WMo2S3Se3 [Cm], 2D form, 1 monolayer / DFT-LDA (remark: doubtful: it includes the strain energy of another functional's geometry) / enthalpy of formation -0.85 eV atom⁻¹
HfTi2SiO8 [Pm] / revPBE (remark: doubtful: it includes the strain energy of another functional's geometry) / enthalpy of formation -2.77 eV atom⁻¹